First-principles data

Compound; Space group; Case; Functional; Result
Hg2SnSiAs4; Fmm2; -; GGA-PBEsol; "volumetric mass density 6.739 g/cm^3; average nearest-neighbor distance ⟨dNN⟩ 2.484 Å"
Ta5VCr2; I4/mmm; (110) biaxial strain, ε = +4.5%; HSEsol; "D(E) averaged from about 0.2 eV below to about 0.2 eV above EF 0.836 states/eV per atom; ΔE vs. the undeformed cell 62.88 meV per atom; ⟨σ∥⟩ (tension positive) 14.67 GPa"
HfZrGe2O8; P-42m; -; WC; average volume per atom 10.5 A^3/atom
Pb5SnS5Te; P3m1; -; GGA-PBEsol; "a-axis lattice constant 4.109 Å; c-axis length 22.25 Å; volumetric mass density 7.365 g/cm^3; average nearest-neighbor distance ⟨dNN⟩ 2.911 Å"